formula; space group; functional; volume [Å³/atom]
PtSi4Ta2W; Pm, #6; PET-OMat-S (machine-learned potential); 15.1